## monoclinic Rb2TlCO3F in P21/m, #11
DFT-PBEsol results
formation energy: -1.8 eV atom⁻¹

## 4H-Cu in P63/mmc
DFT-r2SCAN results
mean density of states in a window of roughly ±0.2 eV centred on E_F: 0.298 states/eV per atom
average Fermi velocity: 10.71 10⁵ m/s

## SrSc2Se4 in Fd-3m
DFT-r2SCAN results
remark: doubtful
directionally averaged hole effective mass (harmonic mean): 1.133 m0

## Sc2ZnIn in P4/mmm
DFT-r2SCAN results
unit-cell parameter a: 3.418 Å
length of lattice vector c: 6.959 Å
ρ: 5.517 g/cm^3
average nearest-neighbor distance: 2.937 Å
average distance from Sc to its 13 nearest neighbors: 3.131 Å

## orthorhombic Cd3SnS2Se2 in Cmmm, #65
rev-vdW-DF2 results
mean density of states in a window of roughly ±0.2 eV centred on E_F: 0.141 states/eV per atom
arithmetic mean of the Voigt and Reuss shear moduli: 29.30 GPa
Young's modulus (Voigt–Reuss–Hill average): 76.08 GPa
ν (Hill average): 0.298
polycrystalline P-wave velocity: 4.111 km/s
polycrystalline transverse sound velocity: 2.205 km/s

## orthorhombic calcium dioxide in Cmcm, #63
DFT-r2SCAN results
V/N: 14 Å³ per atom

## rhombohedral AlB4N3P2 in R3m, #160, -3% biaxial strain in the (0001) plane, other dimensions held
r²SCANh results
calculated energy band gap: 0.6 eV

## InGaPAs in P3m1, -1.6% biaxial strain in the (10-10) plane
PET-OMAD-S (machine-learned potential) results
lowest zone-center optical phonon frequency (negative if imaginary): 31.08 1/cm